Calculated properties

Q: What does DFT-LDA give for Zn substituting for Si (site 2 of 2) in moganite (SiO2) in C2/c (1 in 18) (remark: doubtful: it includes the strain energy of another functional's geometry)?
A: The substitution energy is 9.7 eV.

Task: estimate the DFT (r2SCAN) result for gold indium antimonide (Au4InSb) in P2/c, No. 13.
Answer: electronic DOS in a window of about ±0.4 eV centered on the Fermi energy 0.347 states/eV per atom